| compound | space group | theory | result |
|---|---|---|---|
| Ag2In3Mg4 | P-1, triclinic | DFT-r2SCAN | interband ε2 (0.5 eV) 115; interband ε2 (0.75 eV) 72; interband ε2 (1 eV) 50; interband ε2 (1.25 eV) 36; interband ε2 (1.5 eV) 26; interband ε2 (2 eV) 23 |
| Ag4Pd3Sc2 | C2/m, monoclinic | DFT-r2SCAN | interband ε2 (3 eV) 17; interband ε2 (5 eV) 5.9 |
| Pb2TcTh6 | P-62m, hexagonal | DFT-r2SCAN | interband ε2 (0.5 eV) 144; interband ε2 (0.75 eV) 86; interband ε2 (1 eV) 63; interband ε2 (1.25 eV) 42; interband ε2 (1.5 eV) 36; interband ε2 (2 eV) 22 |
| FeZn3Zr2 | R-3m, rhombohedral | DFT-r2SCAN | interband ε2 (0.5 eV) 44; interband ε2 (0.75 eV) 41; interband ε2 (1 eV) 39; interband ε2 (1.25 eV) 35; interband ε2 (1.5 eV) 29; interband ε2 (2 eV) 19 |
| CaGa6 | P4/mmm, tetragonal | DFT-r2SCAN | interband ε2 (0.5 eV) 21; interband ε2 (0.75 eV) 18; interband ε2 (1 eV) 17; interband ε2 (1.25 eV) 25; interband ε2 (1.5 eV) 41; interband ε2 (2 eV) 34 |
| Y3PdAl3Sn2 | P-62m | DFT-r2SCAN | interband ε2 (3 eV) 15; interband ε2 (5 eV) 8.0 |
| Ag2Au8Bi | C2/m, monoclinic | DFT-r2SCAN | interband ε2 (0.5 eV) 109; interband ε2 (0.75 eV) 77; interband ε2 (1 eV) 50; interband ε2 (1.25 eV) 37; interband ε2 (1.5 eV) 23; interband ε2 (2 eV) 11 |
| In6Ga | C2/m | DFT-r2SCAN | interband ε2 (3 eV) 5.2; interband ε2 (5 eV) 1.2 |
| Nb12RhPt3 | Pmmm | DFT-r2SCAN | interband ε2 (3 eV) 18; interband ε2 (5 eV) 12 |
| Ag5Sc4Sr | P4/mmm, tetragonal | DFT-r2SCAN | interband ε2 (3 eV) 7.9; interband ε2 (5 eV) 4.8 |
| Cu2Mg6Pt | Immm, orthorhombic | DFT-r2SCAN | interband ε2 (3 eV) 6.7; interband ε2 (5 eV) 3.1 |
| InNiY | Pnma, orthorhombic | DFT-r2SCAN | interband ε2 (3 eV) 11; interband ε2 (5 eV) 6.0 |
| CoHfIrZr | F-43m, cubic | DFT-r2SCAN | interband ε2 (0.5 eV) 48; interband ε2 (0.75 eV) 38; interband ε2 (1 eV) 26; interband ε2 (1.25 eV) 22; interband ε2 (1.5 eV) 16; interband ε2 (2 eV) 14 |
| PdRh2Sr6 | P-31m, trigonal | DFT-r2SCAN | interband ε2 (0.5 eV) 32; interband ε2 (0.75 eV) 26; interband ε2 (1 eV) 27; interband ε2 (1.25 eV) 21; interband ε2 (1.5 eV) 17; interband ε2 (2 eV) 9.1 |
| In2La2PdPt3 | P3m1, trigonal | DFT-r2SCAN | interband ε2 (0.5 eV) 94; interband ε2 (0.75 eV) 46; interband ε2 (1 eV) 30; interband ε2 (1.25 eV) 20; interband ε2 (1.5 eV) 14; interband ε2 (2 eV) 9.2 |
| Ba5Rh3 | P6_3/mcm, hexagonal | DFT-r2SCAN | interband ε2 (3 eV) 10; interband ε2 (5 eV) 3.1 |
| La2YHfN4 | P2/m | DFT-r2SCAN | interband ε2 (0.5 eV) 1.4; interband ε2 (0.75 eV) 2.9; interband ε2 (1 eV) 0.69; interband ε2 (1.25 eV) 0.31; interband ε2 (1.5 eV) 0.27; interband ε2 (2 eV) 1.9 |
| TiCr2 | Fd-3m | DFT-r2SCAN | interband ε2 (0.5 eV) 19; interband ε2 (0.75 eV) 46; interband ε2 (1 eV) 48; interband ε2 (1.25 eV) 45; interband ε2 (1.5 eV) 51; interband ε2 (2 eV) 43 |
| GeLaRh | P2_1/c, monoclinic | DFT-r2SCAN | interband ε2 (3 eV) 11; interband ε2 (5 eV) 8.5 |
| AuMnZr2 | P4/mmm, tetragonal | DFT-r2SCAN | interband ε2 (0.5 eV) 39; interband ε2 (0.75 eV) 37; interband ε2 (1 eV) 24; interband ε2 (1.25 eV) 27; interband ε2 (1.5 eV) 27; interband ε2 (2 eV) 21 |
| CoCu3O6 | Cmmm, orthorhombic | r2SCAN+U | interband ε2 (0.5 eV) 8.0; interband ε2 (0.75 eV) 8.7; interband ε2 (1 eV) 11; interband ε2 (1.25 eV) 15; interband ε2 (1.5 eV) 16; interband ε2 (2 eV) 15 |
| Ba3Mg7Pt4 | C2/m, monoclinic | DFT-r2SCAN | interband ε2 (0.5 eV) 82; interband ε2 (0.75 eV) 49; interband ε2 (1 eV) 35; interband ε2 (1.25 eV) 27; interband ε2 (1.5 eV) 21; interband ε2 (2 eV) 14 |
| Cu5Zn4Ga | P4/mmm | DFT-r2SCAN | interband ε2 (3 eV) 12; interband ε2 (5 eV) 5.6 |
| GaIn4 | P4/nbm, tetragonal | DFT-r2SCAN | interband ε2 (0.5 eV) 143; interband ε2 (0.75 eV) 84; interband ε2 (1 eV) 109; interband ε2 (1.25 eV) 66; interband ε2 (1.5 eV) 34; interband ε2 (2 eV) 22 |
| Zr2Pt3CuSi4 | P-4m2 | DFT-r2SCAN | interband ε2 (3 eV) 16; interband ε2 (5 eV) 8.9 |
| AlN4Ti3 | Pm-3m, cubic | DFT-r2SCAN | interband ε2 (0.5 eV) 17; interband ε2 (0.75 eV) 7.8; interband ε2 (1 eV) 8.4; interband ε2 (1.25 eV) 4.0; interband ε2 (1.5 eV) 2.3; interband ε2 (2 eV) 1.5 |
| Au3GaMg4 | P4/mmm, tetragonal | DFT-r2SCAN | interband ε2 (3 eV) 4.2; interband ε2 (5 eV) 2.5 |
| Ru6Sc5Si | Immm, orthorhombic | DFT-r2SCAN | interband ε2 (3 eV) 15; interband ε2 (5 eV) 16 |
| Ag3Au12Pt | P4/mmm, tetragonal | DFT-r2SCAN | interband ε2 (0.5 eV) 61; interband ε2 (0.75 eV) 26; interband ε2 (1 eV) 11; interband ε2 (1.25 eV) 6.9; interband ε2 (1.5 eV) 6.5; interband ε2 (2 eV) 5.9 |
| MgTaN2 | P4/mmm | DFT-r2SCAN | interband ε2 (0.5 eV) 2.7; interband ε2 (0.75 eV) 3.4; interband ε2 (1 eV) 1.2; interband ε2 (1.25 eV) 0.59; interband ε2 (1.5 eV) 0.35; interband ε2 (2 eV) 0.19 |
| Al3Sr2Zn | Cm, monoclinic | DFT-r2SCAN | interband ε2 (3 eV) 17; interband ε2 (5 eV) 3.7 |
| CaSbSn | P4/nmm, tetragonal | r2SCAN+rVV10 | interband ε2 (3 eV) 11; interband ε2 (5 eV) 7.4 |